DFT results

DFT-r2SCAN predicts that rhombohedral Zn3BeS4 (zinc beryllium sulfide) [R3m, no. 160] (remark: without LO-TO splitting) has an ω_max(Γ) of 594 1/cm.
HSE06 with spin-orbit coupling where it matters, averaged at 300 K, over all directions gives rhombohedral Ti8O13 (titanium oxide) [R-3, no. 148] a direction-averaged hole mass from HSE06 of 0.83 m0.
a model fitted to full electron-phonon transport (PBEsol, on bands fitted to HSE06's, with spin-orbit coupling) gives trigonal Mg2Al2Se3S2 [P-3m1, no. 164] a highest direction-averaged hole power factor (PF), modeled by a fit to full matrix elements of 1.8 μW/(cm K²).
r²SCAN+rVV10 predicts that the (112) surface of YSc2Te [Cmcm] has a specific surface energy of 1.10 J/m².
DFT-HSE06 predicts that alpha-Ga4GeO8 has a computed band-gap energy of 4.25 eV.
DFT-r2SCAN predicts that monoclinic Cu2CdSnTe2Se2 [C2, no. 5] has an ε_elec from r2SCAN of 14.68.
DFT-r2SCAN predicts that cubic CoPbGe (cobalt lead germanide) [F-43m, no. 216] has a net magnetization of 0.00 Bohr magnetons per atom.
DFT-r2SCAN gives the (331) surface plane of Heusler Pd2ZrAl a work function of 4.18 eV.
DFT-r2SCAN predicts that the (331) surface of ZrNbRh6 [Fm-3m] has a specific surface energy of 2.62 J/m².
r²SCAN, from the optical spectrum predicts that orthorhombic Fe-Ni compound Fe5Ni3 [Cmmm, no. 65] has an ω_p,intra of 6.24 eV.
HISS predicts that monoclinic AgMgGaTe3 (silver magnesium gallium telluride) [Cm, no. 8] has a band gap calculated with HISS of 1.31 eV and an offset of the lowest direct gap above the band gap calculated with HISS of 0.02 eV.
DFT-r2SCAN gives Sr2Ru3O8 [C2/m] a computed direct gap E_g^dir of 0.54 eV.
DFT-r2SCAN gives hexagonal Ca3SiO5 [P6_3mc, no. 186] an a-axis lattice thermal conductivity at room temperature (r2SCAN, phonon BTE) of 3.54 W/(m·K), a κ_lat,b (300 K, BTE, r2SCAN) of 3.54 W/(m·K), a c-axis κ_lat at room temperature from first-principles Boltzmann transport (r²SCAN) of 3.58 W/(m·K), a κ-weighted median phonon MFP (r2SCAN, BTE, 300 K) of 16.3 nm, a Tr(κ_L)/3 of the isotopically pure material at room temperature (BTE, r2SCAN functional) of 3.58 W/(m·K) and a r2SCAN BTE 4ph share of heat-carrying phonon scattering at room temperature of 10.0 %.
DFT-r2SCAN predicts that Fe8Zn [I4/mmm] has a formation energy per atom of 0.01 eV atom⁻¹.
r²SCAN, with independent particles gives tetragonal Rb2TiV2O8 (rubidium titanium vanadium oxide) [P4bm, no. 100] (gap: own, wavelength: 2000, pitch: 900, height: 1000) a film refractive index at 2000 nm of 1.95 and a k_film(2000 nm) of 0.00.
DFT-r2SCAN gives the (104) surface plane of orthorhombic Li2Cd5O5 (lithium cadmium oxide) [Amm2, no. 38] a specific surface energy of 0.94 J/m².
r²SCAN+rVV10 gives the (010) surface plane of arsenopyrite-type RuSbS a specific surface energy of 1.37 J/m².
Boltzmann equation in PET-OMat, on a structure that the potential relaxed and DFT didn't predicts that triclinic InMoO3 (indium molybdenum oxide) [P-1, no. 2] (temperature: 300) (remark: without scattering by spins) has a lattice thermal conductivity along the b axis at room temperature from the Boltzmann transport equation with a machine-learning potential of 1.88 W/(m·K) and a κ_L along c at room temperature (MLIP-BTE) of 2.66 W/(m·K).
DFT-HSE06 gives zinc-blende BeTe (temperature: 300) a lattice thermal conductivity (LTC) along the highest-LTC direction, HSE06-BTE, 300 K of 87.15 W/(m·K), a κ_L,avg (300 K, isotopically pure, BTE, HSE06) of 189.26 W/(m·K), a relative weight of the four-phonon channel in the scattering of phonons that carry heat, from HSE06-based Boltzmann transport at room temperature of 10.4 %, a phonon MFP at 50% of cumulative κ_L at room temperature from the HSE06 Boltzmann transport equation of 186.2 nm, a lattice thermal conductivity κ_a at room temperature (Boltzmann transport, HSE06 hybrid functional) of 87.15 W/(m·K) and a lattice thermal conductivity along the b axis at room temperature from the Boltzmann transport equation with HSE06 of 87.15 W/(m·K).
HSE06, on the structure from r²SCAN+U gives monoclinic Y2VO5 (yttrium vanadium oxide) [C2/c, no. 15] a high-frequency dielectric constant ε_∞ of 3.79.
Meep, on r²SCAN with the gap of HSE06 predicts that monoclinic NaNb3Te4O16 [P2_1/m, no. 11] has a metalens zone efficiency at 532 nm of 45.3 %.
r²SCAN+U predicts that rhombohedral CrSb3(PO4)6 [R3, no. 146] has a cell volume per atom of 13.0 Å3/atom.
DFT-r2SCAN predicts that CaCd4O5 [I4/m] has a computed band-gap energy of 0.85 eV.
DFT-HSE06 predicts that monoclinic K2MoO4 (potassium molybdenum oxide) [C2/m, no. 12] has a net magnetization of 0.00 Bohr magnetons per atom.